Simulation summary

When the (100) surface of GdVO3 (space group Pnma) (5.6 Å film) is calculated with MACE-MPA-0 (machine-learned potential) (remark: not the ground state), the surface energy is 1.32 J/m².
When In2ScYN4(110) (space group P4mm) (4.7 Å slab) is calculated with LDA (remark: doubtful: it includes the strain energy of another functional's geometry), the surface energy is 1.11 J/m².
When MnYC2(11-20) (space group P63/mmc) (6.7 Å slab) is calculated with PBEsol, the surface energy is 1.87 J/m².
When Co2YSi2(100) (space group I4/mmm) (7.7 Å slab) is calculated with LDA (remark: doubtful: it includes the strain energy of another functional's geometry), the surface energy is 2.45 J/m².
We ran WC on SnCoRh2(100) (space group I4/mmm) (8.0 Å slab) (remark: doubtful: it includes the strain energy of another functional's geometry) and found that its surface energy is 2.02 J/m².
When the (11-20) surface of ZrNiSi (space group P63mc) (8.0 Å film) is calculated with HSE06 (remark: doubtful: it includes the strain energy of another functional's geometry), the surface energy is 2.45 J/m².
We ran HSE03+SOC on the (110) surface of MgLaAgIn (space group F-43m) (12.9 Å film) (remark: doubtful: it includes the strain energy of another functional's geometry) and found that its surface energy is 0.83 J/m².
When Ni3Co4Fe(11-20) (space group R3m) (4.9 Å slab) is calculated with r2SCAN, the surface energy is 2.49 J/m².
When the (10-10) surface of Zr3Ir2RhAl3 (space group P-62m) (12.2 Å film) is calculated with r2SCAN, the surface energy is 2.20 J/m².
We ran LDA on CrV(110) (space group Imma) (5.8 Å slab) (remark: doubtful: it includes the strain energy of another functional's geometry) and found that its surface energy is 3.87 J/m².
We ran r2SCAN on AgIrMoW(001) (space group Pmma) (9.8 Å slab) and found that its surface energy is 2.92 J/m².
We ran SG4 on GaNi2Ge2(100) (space group Pmmn) (8.0 Å slab) (remark: doubtful: it includes the strain energy of another functional's geometry) and found that its surface energy is 1.07 J/m².
When the (100) surface of TaW4Mo4 (space group I4/mmm) (9.5 Å film) is calculated with EAM (force field), the surface energy is 2.55 J/m².
When MoV2O6(001) (space group P42/mnm) (8.2 Å slab) is calculated with HSEsol (remark: doubtful: it includes the strain energy of another functional's geometry), the surface energy is 1.17 J/m².
When AlCa2GeAs(010) (space group P21/m) (12.7 Å slab) is calculated with SevenNet-0 (machine-learned potential), the surface energy is 0.71 J/m².
When SnCa2Te3(10-10) (space group P-3m1) (11.6 Å slab) is calculated with r2SCAN, the surface energy is 0.67 J/m².
When GaMn4Hf5(110) (space group P4/mmm) (8.9 Å slab) is calculated with MACE-MPA-0 (machine-learned potential), the surface energy is 1.85 J/m².
When the (010) surface of BaRu2Ge2 (space group Fddd) (15.7 Å film) is calculated with PBEsol, the surface energy is 1.63 J/m².
We ran LDA on Pt8Ta(001) (space group I4/mmm) (3.9 Å slab) (remark: doubtful: it includes the strain energy of another functional's geometry) and found that its surface energy is 2.84 J/m².
We ran SevenNet-0 (machine-learned potential) on GaAgSc(100) (space group Immm) (4.5 Å slab) and found that its surface energy is 1.11 J/m².
We ran PBEsol on Ni2PdCo(100) (space group I-4m2) (5.4 Å slab) and found that its surface energy is 2.45 J/m².
When Ti3Nb2C5(100) (space group C2/m) (4.4 Å slab) is calculated with HSE06 (remark: doubtful: it includes the strain energy of another functional's geometry), the surface energy is 4.22 J/m².
When Cr4Mo(100) (space group I4/m) (9.7 Å slab) is calculated with PET-OMat-S (machine-learned potential), the surface energy is 3.12 J/m².
We ran r2SCAN on Zr4Mg3(0001) (space group P63/m) (5.0 Å slab) and found that its surface energy is 1.23 J/m².